{"formula": "ordered Mg0.5Zn0.5O", "sg": "Pmc2_1, No. 26", "case": "gallium substituting for magnesium (Ga(Mg)), chemically ordered alloy, elemental reservoirs (Δμ_i = 0 for all species)", "xc": "r2SCAN with HSE06 band edges", "remark": "not checked against measurements", "formation energy ΔE_f with the Fermi level at the center of the bandgap [eV]": 0.74, "q minimizing the formation energy E_f(q) at E_F = E_g/2 above the VBM [e]": 1}
{"formula": "GeAsSe", "sg": "Pnna, No. 52", "case": "interstitial gold (Au(i)), Δμ_i = 0 for all elements, relative to the elemental phases", "xc": "rev-vdW-DF2 with HSE06 band edges", "remark": "a lower state may be missing; not checked against measurements", "formation energy ΔE_f with the Fermi level at the center of the bandgap [eV]": 0.82, "q minimizing the formation energy E_f(q) at E_F = E_g/2 above the VBM [e]": 1}
{"formula": "ordered In0.5Al0.5P", "sg": "P-4m2, No. 115", "case": "niobium substituting for indium (Nb(In)), Δμ_i = 0 for all elements, relative to the elemental phases", "xc": "DFT-HSE06", "remark": "a hybrid suits this metal reservoir poorly; not checked against measurements", "formation energy ΔE_f with the Fermi level at the center of the bandgap [eV]": 1.07, "q minimizing the formation energy E_f(q) at E_F = E_g/2 above the VBM [e]": 0.00, "formation energy at the VBM for charge state +2 [eV]": 0.08, "formation energy at the VBM for charge state +1 [eV]": 0.20, "formation energy at the VBM for charge state 0 [eV]": 1.07, "formation energy at the VBM for charge state -1 [eV]": 3.23}
{"formula": "ordered Ga0.25Al0.75P", "sg": "P-43m, No. 215", "case": "arsenic substituting for aluminum (As(Al)), chemically ordered alloy, elemental reservoirs (Δμ_i = 0 for all species)", "xc": "r2SCAN with HSE06 band edges", "remark": "not checked against measurements", "formation energy ΔE_f with the Fermi level at the center of the bandgap [eV]": 3.00, "q minimizing the formation energy E_f(q) at E_F = E_g/2 above the VBM [e]": 1}
{"formula": "zincblende ZnSe", "case": "iridium substituting for zinc (Ir(Zn)), Δμ_i = 0 for all elements, relative to the elemental phases", "xc": "r2SCAN with HSE06 band edges", "remark": "not checked against measurements", "formation energy ΔE_f with the Fermi level at the center of the bandgap [eV]": 3.55, "q minimizing the formation energy E_f(q) at E_F = E_g/2 above the VBM [e]": 0.00}
{"formula": "Al4Sb3As", "sg": "P-43m", "case": "Ta on Al's site, an ordered alloy, with the pure elements as reservoirs", "xc": "r2SCAN+rVV10 with HSE06 band edges", "remark": "not checked against measurements", "formation energy ΔE_f with the Fermi level at the center of the bandgap [eV]": 2.84, "q minimizing the formation energy E_f(q) at E_F = E_g/2 above the VBM [e]": 0.00}
{"formula": "wurtzite BeO", "sg": "P63mc", "case": "interstitial Ag, with the pure elements as reservoirs", "xc": "rev-vdW-DF2 with HSE06 band edges", "remark": "a lower state may be missing; not checked against measurements", "formation energy ΔE_f with the Fermi level at the center of the bandgap [eV]": 11.05, "q minimizing the formation energy E_f(q) at E_F = E_g/2 above the VBM [e]": 1}
{"formula": "Ga7AlAs8", "sg": "F-43m", "case": "Nb on Ga's site, an ordered alloy, on the 4a site with 4 As neighbours at a mean 2.46 Å, with the pure elements as reservoirs", "xc": "rev-vdW-DF2 with HSE06 band edges", "remark": "not checked against measurements", "formation energy ΔE_f with the Fermi level at the center of the bandgap [eV]": 2.10, "q minimizing the formation energy E_f(q) at E_F = E_g/2 above the VBM [e]": 0.00}